Calculated properties

Compound; Symmetry; Case; Theory; Calculated direct band gap [eV]
cubic HScO2; Pa-3, No. 205; keeping the HInO2 lattice; DFT (PBEsol); 3.802